r²SCAN gives HfSb$_5$U$_3$ in P6$_3$/mcm, hexagonal an enthalpy of formation of -0.7 eV/atom.
r²SCAN predicts that Cd2B2O5 in Pnn2 has an enthalpy of formation of -2.0 eV/atom.
r²SCAN predicts that RbKPbBr4 in Imma has an enthalpy of formation of -1.6 eV/atom.
r²SCAN predicts that CuPbSc in F-43m, cubic has an enthalpy of formation of -0.4 eV/atom.